Simulation summary

Task: estimate the r2SCAN meta-GGA result for Nb substituting for Mo (site 2 of 2) in α-NiMoO4 [C2/m] (12.5% Nb).
Answer: net magnetic moment of the simulation cell (spin only) 15 Bohr magnetons and maximum spin magnetic moment on a single atom 1.657 Bohr magnetons

Q: What does DFT (PBEsol) give for a neutral strontium antisite on the potassium site in rhombohedral K$_{2}$SrCr$_{2}$O$_{8}$ [R$\bar{3}$m] (26-site supercell) (remark: doubtful: the cell's symmetry or starting geometry may have kept it from a lower structure)?
A: The net magnetic moment of the simulation cell (spin only) is 1 Bohr magnetons and the maximum spin magnetic moment on a single atom is 0.342 Bohr magnetons.

Task: estimate the DFT (PBEsol) result for Cd substituting for In (site 2 of 2) in NaScIn2Cl6 [R3] (1 in 8).
Answer: net magnetic moment of the simulation cell (spin only) 1 Bohr magnetons and maximum spin magnetic moment on a single atom 0.419 Bohr magnetons

Task: estimate the N12 result for Au substituting for Mg (site 2 of 2) in Mg2ZnWO6 [R3] (1 in 8).
Answer: net magnetic moment of the simulation cell (spin only) 0.999 Bohr magnetons and maximum spin magnetic moment on a single atom 0.467 Bohr magnetons